{"compound": "cubic SbNa3", "space_group": "Fm-3m", "system": "(110) surface, 5.3 Å film", "method": "DFT-r2SCAN", "mean distance to the nearest neighbour [Å]": 3.059, "distance between the film's outermost nuclei [Å]": 3.053, "shortest distance between two atoms [Å]": 3.025}
{"compound": "HfSSe", "space_group": "P3m1", "system": "two-dimensional (2D) nanosheet, 3-layer", "method": "PBE+D3(BJ)", "mean distance to the nearest neighbour [Å]": 2.585, "height between the outermost atoms [Å]": 14.94, "mean spacing of the layers [Å]": 5.944}
{"compound": "YNi2Si2", "space_group": "I4/mmm", "system": "(100) surface, 7.9 Å film", "method": "DFT-PBEsol", "mean distance to the nearest neighbour [Å]": 2.370, "distance between the film's outermost nuclei [Å]": 6.166, "shortest distance between two atoms [Å]": 2.206}
{"compound": "Ni2CuZn3", "space_group": "P4/mmm", "system": "(110) surface, 5.7 Å film", "method": "DFT-PBEsol", "mean distance to the nearest neighbour [Å]": 2.446, "distance between the film's outermost nuclei [Å]": 3.931, "shortest distance between two atoms [Å]": 2.381}